{"compound": "CdO", "space_group": "Fm-3m", "system": "As substituting for O, 3.7% As", "method": "DFT (r2SCAN)", "unit-cell parameter a [Å]": 4.747, "avg. dopant–NN distance (6 neighbors) [Å]": 2.561, "change in cell volume per atom [%]": 2.620}
{"compound": "TaNb2W8", "space_group": "C2/m, no. 12", "system": "(001) surface plane, 6.9 Å thick", "method": "vdW-DF-cx", "near-Fermi-level density of states (DOS, window half-width ≈ 0.2 eV) [states/eV per atom]": 0.926}
{"compound": "Li2FeBr4", "space_group": "Cmmm, no. 65", "method": "DFT-PBEsol", "largest local spin magnetic moment μ_spin [Bohr magnetons]": 3.499}
{"compound": "ScRuGa3", "space_group": "Pm-3m", "system": "Zn substituting for Ga (14-fold site), 1 in 18", "method": "r²SCAN+D3(BJ)-ATM", "near-Fermi-level density of states (DOS, window half-width ≈ 0.4 eV) [states/eV per atom]": 0.341}
{"compound": "Rb2CaCdF6", "space_group": "Fm-3m, no. 225", "system": "In replacing Cd (InCd), substituted fraction x = 1/4", "method": "hybrid DFT (HSE06)", "theoretical maximum gap around the Fermi energy [eV]": 5.178, "theoretical E_gap (HOMO-LUMO) [eV]": 0.973, "cell spin magnetic moment [Bohr magnetons]": 1, "largest local spin magnetic moment μ_spin [Bohr magnetons]": 0.281}
{"compound": "ordered AlP0.25As0.75", "space_group": "Pm, no. 6", "system": "neutral As monovacancy (VAs) (site 3 of 3), 32-site supercell", "method": "DD-RSH-CAM", "theoretical maximum gap around the Fermi energy [eV]": 0.887, "theoretical E_gap (HOMO-LUMO) [eV]": 0.715, "cell spin magnetic moment [Bohr magnetons]": 1, "largest local spin magnetic moment μ_spin [Bohr magnetons]": 0.081}
{"compound": "Cs2ZnSnTe4", "space_group": "I-42m", "system": "Pb substituting for Sn, 1 in 4", "method": "PET-OMat-S (machine-learned potential)", "energy of substitution [eV]": 0.62}
{"compound": "Ni3Si4", "space_group": "C2/m, no. 12", "system": "(001) surface plane, 4.5 Å thick", "method": "DFT (r2SCAN)", "average nearest-neighbour interatomic distance [Å]": 2.261, "distance between the top and bottom atomic planes of the slab [Å]": 2.796, "separation of the closest pair of atoms [Å]": 2.243}
{"compound": "orthorhombic LaYO3", "system": "(100) surface plane, 12.1 Å thick", "method": "DFT-PBEsol", "electron affinity χ [eV]": 2.00}
{"compound": "In2Al", "space_group": "Fddd, no. 70", "method": "r²SCAN+D3(BJ)-ATM+SOC", "near-Fermi-level density of states (DOS, window half-width ≈ 0.4 eV) [states/eV per atom]": 0.423}
{"compound": "PbO2", "space_group": "Pnma, no. 62", "system": "Cd replacing Pb (CdPb), 25% Cd substitution", "method": "LDA (VWN)", "near-Fermi-level density of states (DOS, window half-width ≈ 0.4 eV) [states/eV per atom]": 0.821}
{"compound": "TlCdCrCl6", "space_group": "P312, no. 149", "method": "HSE12", "theoretical band gap [eV]": 4.00}
{"compound": "Ba2IrO6", "space_group": "P6_3mc, no. 186", "system": "neutral Ir monovacancy (VIr), 54-atom cell, μ_i = μ_i(pure element)", "method": "DFT (r2SCAN)", "remark": "doubtful", "ΔE_f [eV]": 10.60}
{"compound": "Mg2LaPt2", "space_group": "P2/m", "system": "In substituting for Mg, 1 in 12", "method": "DFT-PBEsol", "near-Fermi-level density of states (DOS, window half-width ≈ 0.4 eV) [states/eV per atom]": 0.544}
{"compound": "HfPt2Au", "space_group": "P4/mmm, no. 123", "system": "(110) surface plane, 7.3 Å thick", "method": "r²SCAN+SOC", "surface energy [J/m^2]": 1.45}
{"compound": "RbKPdBr4", "space_group": "Pmmm, no. 47", "method": "DFT (r2SCAN)", "remark": "doubtful", "theoretical maximum gap around the Fermi energy [eV]": 1.963}